Calculated properties

CuRhGeS4 (space group Imma) by DFT-r2SCAN -> centroid of the Cu-projected phonon DOS 129 1/cm, centroid of the Rh-projected phonon DOS 210 1/cm, centroid of the Ge-projected phonon DOS 180 1/cm, centroid of the S-projected phonon DOS 299 1/cm
Ta3SBr7 (space group Cm) by r²SCAN+rVV10 -> centroid of the Ta-projected phonon DOS 149 1/cm, centroid of the S-projected phonon DOS 330 1/cm, centroid of the Br-projected phonon DOS 141 1/cm
Cu2InGaS4 (space group I-42m) by DFT-r2SCAN -> centroid of the Cu-projected phonon DOS 113 1/cm, centroid of the In-projected phonon DOS 124 1/cm, centroid of the Ga-projected phonon DOS 179 1/cm, centroid of the S-projected phonon DOS 274 1/cm
protactinium tetrachloride (space group I4_1/amd) by r²SCAN+rVV10 -> centroid of the Pa-projected phonon DOS 100 1/cm, centroid of the Cl-projected phonon DOS 171 1/cm